DFT results

crystal; functional; mixing energy relative to Ti and Ni in the Fm-3m structure [meV atom⁻¹]
L12 TiNi3; GGA-PBEsol; -511.1